r2SCAN run on Y3Pd13B2 [P6/mmm] finished: volume = 16.5 Å³/atom
r2SCAN run on tetragonal MnMoNi6 [P4/mmm] finished: volume = 11.4 Å³/atom